We ran DFT (PBEsol) on c-zirconium(IV) nitride [I4̄3d, #220] ((110) plane strained biaxially by +1%, remaining dimensions unchanged) (remark: without LO-TO splitting) and found that its highest zone-center phonon is 642 cm-1.
We ran AM05 on W2CoIr3 [R-3m] (remark: not the ground state) and found that its volume is 14 Å³/atom.